Simulation summary

| formula | symmetry | system | theory | remark | result |
|---|---|---|---|---|---|
| TiSi$_{3}$C$_{4}$ | P$\bar{4}$m2, no. 115 | - | DFT (r2SCAN) | - | lattice constant a 3.131 Å; lattice constant c 8.992 Å; density 3.393 g/cm³; mean distance to the nearest neighbour 1.908 Å |
| FeGa | Pm-3m | on the lattice of FeAl | SevenNet-0 (machine-learned potential) | without LO-TO splitting | top optical phonon 179 cm⁻¹ |